{"formula": "Ca5Pd2Ag2", "sg": "Cmce", "xc": "r2SCAN", "Ca 3d partial density of states at the Fermi level per eV per Ca atom": 0.46, "Pd 4d partial density of states at the Fermi level per eV per Pd atom": 0.098, "Ag 4d partial density of states at the Fermi level per eV per Ag atom": 0.020}
{"formula": "Ni2BiS", "sg": "I-42d", "xc": "r2SCAN", "Ni 3d partial density of states at the Fermi level per eV per Ni atom": 0.28, "Bi 6s partial density of states at the Fermi level per eV per Bi atom": 0.016, "Bi 6p partial density of states at the Fermi level per eV per Bi atom": 0.43, "S 3p partial density of states at the Fermi level per eV per S atom": 0.11}
{"formula": "MnFe3Si8", "sg": "P4/mmm", "xc": "r2SCAN", "Mn 3d partial density of states at the Fermi level per eV per Mn atom": 1.22, "Fe 3d partial density of states at the Fermi level per eV per Fe atom": 0.60, "Si 3p partial density of states at the Fermi level per eV per Si atom": 0.099}
{"formula": "Ni5SnP", "sg": "P4/mmm", "xc": "r2SCAN", "Ni 3d partial density of states at the Fermi level per eV per Ni atom": 0.63, "Sn 5s partial density of states at the Fermi level per eV per Sn atom": 0.029, "Sn 5p partial density of states at the Fermi level per eV per Sn atom": 0.46, "P 3p partial density of states at the Fermi level per eV per P atom": 0.32}